Simulation summary

Compound  Case  Theory  Shortest bond from adsorbate O to surface Ru [Å]  Longest O-C bond length within the adsorbate [Å]  C-H bond length within the adsorbate [Å]
HCOO on the (0001) surface of ruthenium precovered with 11.8 oxygen atoms per nm²  1.02 nm² cell  rev-vdW-DF2  2.09  1.27  1.10